Computed values

r2SCAN gives CoFeYB2 (space group #119) an interband ε2 (0.5 eV) of 90, an interband ε2 (0.75 eV) of 31, an interband ε2 (1 eV) of 19, an interband ε2 (1.25 eV) of 20, an interband ε2 (1.5 eV) of 20 and an interband ε2 (2 eV) of 14.
r2SCAN predicts that SrCaMg6 (space group Amm2) has an interband ε2 (3 eV) of 3.6 and an interband ε2 (5 eV) of 2.0.
r2SCAN gives VMo2Cr (space group P4/mmm) an interband ε2 (0.5 eV) of 52, an interband ε2 (0.75 eV) of 37, an interband ε2 (1 eV) of 44, an interband ε2 (1.25 eV) of 41, an interband ε2 (1.5 eV) of 34 and an interband ε2 (2 eV) of 36.
r2SCAN predicts that Pt5Pu (space group #216) has an interband ε2 (3 eV) of 15 and an interband ε2 (5 eV) of 8.6.
r2SCAN predicts that Sr2Ir3AuGe4 (space group P-4m2) has an interband ε2 (0.5 eV) of 83, an interband ε2 (0.75 eV) of 62, an interband ε2 (1 eV) of 42, an interband ε2 (1.25 eV) of 31, an interband ε2 (1.5 eV) of 21 and an interband ε2 (2 eV) of 9.6.
r²SCAN+rVV10 predicts that Sr2SbAs2 (space group #127) has an interband ε2 (0.5 eV) of 26, an interband ε2 (0.75 eV) of 24, an interband ε2 (1 eV) of 31, an interband ε2 (1.25 eV) of 36, an interband ε2 (1.5 eV) of 23 and an interband ε2 (2 eV) of 15.
r2SCAN gives InSrGe (space group #62) an interband ε2 (3 eV) of 19 and an interband ε2 (5 eV) of 5.0.
r2SCAN predicts that AlNi6Ge (space group #123) has an interband ε2 (0.5 eV) of 52, an interband ε2 (0.75 eV) of 45, an interband ε2 (1 eV) of 46, an interband ε2 (1.25 eV) of 40, an interband ε2 (1.5 eV) of 30 and an interband ε2 (2 eV) of 18.
r2SCAN gives Mg3Pd2In2 (space group R-3m) an interband ε2 (3 eV) of 12 and an interband ε2 (5 eV) of 3.5.
r2SCAN predicts that Au2PtY5 (space group #55) has an interband ε2 (3 eV) of 7.2 and an interband ε2 (5 eV) of 8.2.
r2SCAN gives Al3Au8Ag2 (space group #65) an interband ε2 (3 eV) of 6.8 and an interband ε2 (5 eV) of 4.0.
r2SCAN gives NiY4SeS2 (space group #10) an interband ε2 (3 eV) of 8.2 and an interband ε2 (5 eV) of 6.3.